Simulation summary

grain-boundary diffusion of H in the bcc Mo Σ13 (510)[001] symmetric tilt boundary | r2SCAN (remark: this method missed its lab check) | interstitial H E_m ∥ [001] 0.33 eV | interstitial H E_m ∥ [1-50] 1.19 eV
H diffusion along the Σ3 (112)[1-10] symmetric tilt grain boundary in bcc W | RPBE (remark: the same calculation in r2SCAN missed its lab check) | interstitial H E_m ∥ [1-10] 0.49 eV | interstitial H E_m ∥ [11-1] 0.54 eV
H diffusion along the Σ9 (221)[1-10] symmetric tilt grain boundary in fcc Cu | r2SCAN (remark: this method missed its lab check) | interstitial H E_m ∥ [1-10] 0.16 eV | interstitial H E_m ∥ [11-4] 0.42 eV
migration of H along a Σ3 [1-10](111) symmetric tilt grain boundary in fcc-Ir | PBEsol (remark: the same calculation in r2SCAN missed its lab check) | interstitial H E_m ∥ [1-10] 0.40 eV | interstitial H E_m ∥ [11-2] 0.40 eV